Simulation summary

compound	symmetry	system	functional	longitudinal modulus used as AMSET input [GPa]
tetragonal ordered Hg0.5Cd0.5Te	I-42d	temperature: 600, bands: hse06, carriers: holes, doping: 19	strained cells' stresses (r2SCAN)	59
monoclinic Br1 I1 Zr1	Cm	temperature: 900, bands: hse06, carriers: holes, doping: 19	strained cells' stresses (r2SCAN)	37
monoclinic lead tin sulfide PbSnS2	P2_1/m	temperature: 600, bands: hse06, carriers: electrons, doping: 19	strained cells' stresses (r2SCAN+rVV10)	61
orthorhombic Cu2 Si1 Te3	Pnnm	temperature: 900, bands: hse06, carriers: holes, doping: 19	strained cells' stresses (r2SCAN)	59
rhombohedral Ag3 Au3 Ge10 P12	R3m	temperature: 900, bands: hse06, carriers: electrons, doping: 19	strained cells' stresses (r2SCAN+rVV10)	139
trigonal calcium cadmium zinc antimonide CaCdZnSb2	P3m1	temperature: 300, bands: hse06, carriers: electrons, doping: 19	strained cells' stresses (r2SCAN)	72
tetragonal ordered Mg0.8Cd0.2Sb2	I4_1	temperature: 600, bands: hse06, carriers: holes, doping: 19	strained cells' stresses (r2SCAN+rVV10)	54
TlCuHfTe3	Pnma	-	strained cells' stresses (r2SCAN+rVV10)	57
MgCd7Te16	P-1	-	strained cells' stresses (r2SCAN+rVV10)	71
triclinic copper silver tin phosphide Cu2AgSnP7	P-1	-	strained cells' stresses (r2SCAN)	133
NaGe3P3	Pmc21	temperature: 300, bands: hse06, carriers: holes, doping: 19	strained cells' stresses (r2SCAN+rVV10)	59
Ag2MgSiTe4	I-42m	temperature: 600, bands: hse06, carriers: electrons, doping: 19	strained cells' stresses (r2SCAN+rVV10)	64
monoclinic Au1 P3 Si2	Cc	temperature: 600, bands: hse06, carriers: electrons, doping: 19	strained cells' stresses (r2SCAN+rVV10)	177
tetragonal calcium tin telluride CaSn4Te5	I4/m	temperature: 600, bands: hse06, carriers: holes, doping: 19	strained cells' stresses (r2SCAN+rVV10)	83
tetragonal barium zinc nitride Ba2ZnN2	I4/mmm	-	strained cells' stresses (r2SCAN)	91
monoclinic lead tin selenide PbSn3Se4	Pm	temperature: 900, bands: hse06, carriers: electrons, doping: 19	strained cells' stresses (r2SCAN+rVV10)	57
ZnSb2	P41212	temperature: 600, bands: hse06, carriers: holes, doping: 19	strained cells' stresses (r2SCAN)	77
cubic H1 Na3 Te1	Pm-3m	temperature: 900, bands: hse06, carriers: holes, doping: 19	strained cells' stresses (r2SCAN)	53
trigonal Ba1 O9 Pb2 Rb2 U1	P-3c1	temperature: 900, bands: hse06, carriers: electrons, doping: 19	strained cells' stresses (r2SCAN)	202
orthorhombic In1 Sb1 Te1	Pnma	temperature: 600, bands: hse06, carriers: electrons, doping: 19	strained cells' stresses (r2SCAN+rVV10)	34
monoclinic ordered RuGe0.5Si0.5	P2_1	temperature: 600, bands: hse06, carriers: holes, doping: 19	strained cells' stresses (r2SCAN)	337
Cu2MgSiTe4	I-42m	temperature: 600, bands: hse06, carriers: electrons, doping: 19	strained cells' stresses (r2SCAN+rVV10)	85
tetragonal thallium indium diselenide	I4/mcm	-	strained cells' stresses (r2SCAN+rVV10)	54
CdZnSb2	P21/c	temperature: 600, bands: hse06, carriers: electrons, doping: 19	strained cells' stresses (r2SCAN+rVV10)	90
rhombohedral Bi1 K1 Se1 Te1	R3m	temperature: 900, bands: hse06, carriers: holes, doping: 19	strained cells' stresses (r2SCAN+rVV10)	60
tetragonal indium tin telluride In4SnTe4	I-4	temperature: 600, bands: hse06, carriers: electrons, doping: 19	strained cells' stresses (r2SCAN+rVV10)	47
monoclinic ruthenium tetraphosphide	-	temperature: 600, bands: hse06, carriers: holes, doping: 19	strained cells' stresses (r2SCAN)	311
orthorhombic silicon ditelluride	Fdd2	temperature: 900, bands: hse06, carriers: electrons, doping: 19	strained cells' stresses (r2SCAN)	26
rhombohedral magnesium mercury silicide Mg17HgSi9	R3	temperature: 300, bands: hse06, carriers: holes, doping: 19	strained cells' stresses (r2SCAN)	124
monoclinic Ge1 Sb1 Te4 Y1	Cm	-	strained cells' stresses (r2SCAN)	34
rhombohedral silver gold tantalum telluride Ag3Au3Ta2Te8	R3m	temperature: 300, bands: hse06, carriers: holes, doping: 19	strained cells' stresses (r2SCAN+rVV10)	45
In2SbP	I-42d	-	strained cells' stresses (r2SCAN+rVV10)	94